Computed values

orthorhombic Nb2MoPt (Immm) / hybrid DFT (HSE06) / cell volume per atom 16.5 Å^3/atom
trigonal BeZnSeTe (P3m1), P = 0.5 GPa / DFT (PBEsol) / lattice thermal conductivity at room temperature, averaged over x, y and z 21.59 W m⁻¹ K⁻¹ / κph(300 K) perpendicular to the c axis 23.28 W m⁻¹ K⁻¹ / lattice contribution to the c-axis thermal conductivity at room temperature 18.19 W m⁻¹ K⁻¹ / orientation-averaged phonon thermal conductivity at room temperature for isotopically pure material 23.77 W m⁻¹ K⁻¹
trigonal InAl3P3As (P3m1) / PET-OMat-S (machine-learned potential) / ΔEf -0.47 eV per atom
Mo5W (P4/mmm), on the lattice of Ta5W / HISS / near-Fermi-level density of states (DOS, window half-width ≈ 0.2 eV) 0.404 states/eV per atom
tetragonal Hf3Zn2In (P4/mmm), [001] axis strained uniaxially by -0.5% / PET-OMat-S (machine-learned potential) / cell volume per atom 19.3 Å^3/atom
rhombohedral V4W (R-3m), P = 12 GPa / hybrid DFT (HSE06) / near-Fermi-level density of states (DOS, window half-width ≈ 0.2 eV) 1.036 states/eV per atom
orthorhombic RuSi (Immm) / DFT (r2SCAN) (remark: without LO-TO splitting) / top zone-centre optical mode 492 1/cm
orthorhombic GaAlBN3 (Imm2) / PBEsol+D3(BJ)-ATM / cell volume per atom 9.0 Å^3/atom
GaAlPAs (R3m), -1% uniaxial strain along [0001] / DFT (PBEsol) / lowest zone-center optical phonon frequency (negative if imaginary) 70.56 1/cm
orthorhombic GaBN2 (Pmc21) / DFT (LDA) / cell volume per atom 8.2 Å^3/atom
monoclinic NaAgCd4Ga2Se8 (Pm) / BLYP (remark: doubtful: it includes the strain energy of another functional's geometry) / ΔE_mix vs. Pmn21 AgCd2GaSe4 and Pmn21 NaCd2GaSe4 1.150 meV atom⁻¹
Ba (Im-3m), +3% biaxial strain in the (001) plane, other dimensions held / DFT (LDA) / near-Fermi-level density of states (DOS, window half-width ≈ 0.2 eV) 1.271 states/eV per atom / average vF 3.805 10⁵ m/s / elastic strain energy 6.792 meV atom⁻¹ / mean in-plane stress (negative in compression) 0.612 GPa
monoclinic Ag5AlF8 (C2/m) / DFT (PBEsol) / lowest zone-center optical phonon frequency (negative if imaginary) 18.69 1/cm
rhombohedral Hf2Mn3Fe (R-3m), ε = +2% along [0001], all other strain components zero / hybrid DFT (HSE06) / near-Fermi-level density of states (DOS, window half-width ≈ 0.2 eV) 0.348 states/eV per atom / spin polarization near the Fermi level 48.02 % / highest spin magnetic moment among all atomic sites 3.858 μB
tetragonal MgAuZn2 (I4/mmm) / DFT (r2SCAN) / room-temperature resistivity 6.9 μΩ cm
B1 TlCl / DFT (LDA) (remark: without LO-TO splitting) / top zone-centre optical mode 91 1/cm; vs lab value: TlCl (Pm-3m): zone-centre TO phonon = 63 cm⁻¹ (infrared reflectivity oscillator fit)
monoclinic HfSnSe4 (Cm) / r²SCAN+D3(BJ) / unit cell dimension a 6.556 Å / b-axis lattice constant 3.791 Å / lattice parameter c 12.55 Å / D_calc 6.528 g cm⁻³ / average nearest-neighbor distance 2.686 Å / average distance from Se to its 3 nearest neighbors 2.688 Å
monoclinic Sc3HfZr2P6 (C2/m) / MACE-MPA-0 (machine-learned potential) / Voigt–Reuss–Hill shear modulus 81.85 GPa / modulus of elasticity (Hill average) 196.8 GPa / maximum phonon frequency at Γ (simulation cell) 347.9 1/cm / ΔE_mix vs. R-3m ScHfP2 and R-3m ScZrP2 0.174 meV atom⁻¹ / polycrystalline Poisson's ratio ν (Hill average) 0.202 / speed of sound (longitudinal, polycrystalline) 6.505 km s⁻¹
Mg3Zn3S2Te4 (P1) / DFT (r2SCAN) (remark: doubtful) / harmonic mean of the directional hole effective masses 0.650 m_e
monoclinic GeSiN2O (Cm) / hybrid DFT (HSE06) / calculated direct gap Eg,dir 5.619 eV
CdHg3Se4 (P-43m) / PET-MAD-S 1.6 (machine-learned potential) / ΔEf -0.38 eV per atom
trigonal CoCuSn2 (P-3m1) / DFT (PBEsol) / lowest zone-center optical phonon frequency (negative if imaginary) 136.1 1/cm / basal-plane resistivity due to electron-phonon scattering at room temperature 8.828 μΩ cm / phonon contribution to the c-axis resistivity at room temperature 24.61 μΩ cm / electron-phonon interaction constant lambda 0.336 / electron mean free path (EMFP) at room temperature 8.689 nm
rhombohedral Sn2GeSe6 (R-3) / DFT (LDA) (remark: doubtful: it includes the strain energy of another functional's geometry) / ΔEf -0.26 eV per atom
monoclinic Sr2ZnO2Cl2 (C2/m) / DFT (PBEsol) / ΔEf -2.34 eV per atom